First-principles data

monoclinic ZrO2, C_O-Ga_Zr complex by HSE06 (remark: the host may rearrange around C_O(+4)) → pairing energy (positive if bound) for C_O⁴⁺ + Ga_Zr¹⁻ -> (C_O-Ga_Zr)³⁺ 3.05 eV
m-HfO2, Lu_Hf-Nb_Hf complex by HSE06 → pairing energy (positive if bound) for Lu_Hf⁰ + Nb_Hf¹⁺ -> (Lu_Hf-Nb_Hf)¹⁺ 0.12 eV, pairing energy (positive if bound) for Lu_Hf¹⁻ + Nb_Hf¹⁺ -> (Lu_Hf-Nb_Hf)⁰ 0.33 eV, pairing energy (positive if bound) for Lu_Hf¹⁻ + Nb_Hf⁰ -> (Lu_Hf-Nb_Hf)¹⁻ 0.06 eV, pairing energy (positive if bound) for Lu_Hf¹⁻ + Nb_Hf¹⁻ -> (Lu_Hf-Nb_Hf)²⁻ -0.18 eV
alpha-quartz SiO2 (P3221), S on O's site next to interstitial K by PBE0 (remark: S_O–K_i(+2) is lower with its parts further apart) → pairing energy (positive if bound) for S_O¹⁺ + K_i¹⁺ -> (S_O-K_i)²⁺ -0.99 eV
monoclinic ordered Hf0.5Zr0.5O2 (Pc), Si_Hf-O_i complex, an ordered alloy by PBE0 → pairing energy (positive if bound) for Si_Hf⁰ + O_i⁰ -> (Si_Hf-O_i)⁰ 0.92 eV, pairing energy (positive if bound) for Si_Hf⁰ + O_i²⁻ -> (Si_Hf-O_i)²⁻ 0.97 eV
wurtzite AlN, Ca_Al-Hf_Al complex by r2SCAN → pairing energy (positive if bound) for Ca_Al¹⁺ + Hf_Al¹⁺ -> (Ca_Al-Hf_Al)²⁺ -0.12 eV, pairing energy (positive if bound) for Ca_Al⁰ + Hf_Al¹⁺ -> (Ca_Al-Hf_Al)¹⁺ 0.22 eV, pairing energy (positive if bound) for Ca_Al¹⁻ + Hf_Al¹⁺ -> (Ca_Al-Hf_Al)⁰ 0.61 eV, pairing energy (positive if bound) for Ca_Al¹⁻ + Hf_Al⁰ -> (Ca_Al-Hf_Al)¹⁻ 0.21 eV
cubic In2O3, Zn_In-Zr_In complex by HSE06 (remark: the host may rearrange around Zn_In(+1)) → pairing energy (positive if bound) for Zn_In¹⁺ + Zr_In¹⁺ -> (Zn_In-Zr_In)²⁺ -0.25 eV
θ-Al2O3 (C2/m), Mg on Al's site next to a vacancy of Al by HSE06 (remark: Mg_Al–v_Al can rearrange into a lower defect) → pairing energy (positive if bound) for neutral pair from neutral constituents 0.11 eV
α-GaN, As_N-Mg_Ga complex by HSE06 (remark: As_N–Mg_Ga(+3) has rearranged away from the named sites; As_N–Mg_Ga can rearrange into a lower defect) → pairing energy (positive if bound) for As_N¹⁺ + Mg_Ga⁰ + 2 h⁺ -> (As_N-Mg_Ga)³⁺ 1.90 eV
hexagonal La2O3 (P-3m1), Al on La's site next to a vacancy of O by PBE0 → pairing energy (positive if bound) for Al_La⁰ + V_O²⁺ -> (Al_La-V_O)²⁺ 0.46 eV, pairing energy (positive if bound) for Al_La⁰ + V_O¹⁺ -> (Al_La-V_O)¹⁺ 0.33 eV, pairing energy (positive if bound) for Al_La⁰ + V_O⁰ -> (Al_La-V_O)⁰ 0.08 eV, pairing energy (positive if bound) for Al_La¹⁻ + V_O⁰ -> (Al_La-V_O)¹⁻ 0.14 eV
Si-I, Ga_Si-Zn_Si complex by r2SCAN → pairing energy (positive if bound) for Ga_Si¹⁻ + Zn_Si¹⁺ -> (Ga_Si-Zn_Si)⁰ 0.88 eV, pairing energy (positive if bound) for Ga_Si¹⁻ + Zn_Si⁰ -> (Ga_Si-Zn_Si)¹⁻ 0.69 eV
rutile TiO2 (P4_2/mnm), V_O-V_Ti complex by HSE06 (remark: sensitive to the host's soft mode) → pairing energy (positive if bound) for V_O²⁺ + V_Ti⁴⁻ -> (V_O-V_Ti)²⁻ 0.98 eV
beta-Ga2O3, C_O-Li_Ga complex by r2SCAN (remark: C_O–Li_Ga(+4) has rearranged away from the named sites) → pairing energy (positive if bound) for C_O⁴⁺ + Li_Ga⁰ -> (C_O-Li_Ga)⁴⁺ 6.77 eV
cubic Sc2O3 (Ia-3), Al on Sc's site next to a vacancy of Sc by HSE06 → pairing energy (positive if bound) for Al_Sc⁰ + V_Sc⁰ -> (Al_Sc-V_Sc)⁰ 0.43 eV, pairing energy (positive if bound) for Al_Sc⁰ + V_Sc³⁻ -> (Al_Sc-V_Sc)³⁻ -0.16 eV
4H-SiC, pair made of a chlorine substitutional on carbon and a vanadium substitutional on silicon by HSE06 → pairing energy (positive if bound) for Fermi energy at the valence band edge 0.04 eV, pairing energy (positive if bound) for Fermi energy at mid-gap 2.06 eV, pairing energy (positive if bound) for Fermi energy at the conduction band edge 0.95 eV, pairing energy (positive if bound) for neutral pair from neutral constituents 2.13 eV
monoclinic InGaZnO4 (P2/m), W_In-V_In complex, an ordered alloy by HSE06 (remark: W_In(+3) may not be converged; the host may rearrange around v_In(0)) → pairing energy (positive if bound) for Fermi energy at the valence band edge 0.65 eV
cubic AlAs, O_As-V_As complex by HSE06 (remark: the host may rearrange around O_As–v_As(+2); O_As–v_As can rearrange into a lower defect) → pairing energy (positive if bound) for Fermi energy at the valence band edge -0.36 eV